Simulation summary

Within rev-vdW-DF2, the band of the O-H stretch of hydrogen-bonded OH bonded to Hf and Si (one mode per cell) at the reacting site after the step O-H* + HfI4 → O-HfI3* + HI on α-cristobalite SiO2(101) surface with 4.9 single silanol groups per nm² (in-plane cell area of 1.6 nm²) (remark: such values missed their lab check in r2SCAN+rVV10; the product may have lower forms) is found to have a harmonic wavenumber of 3341 cm-1.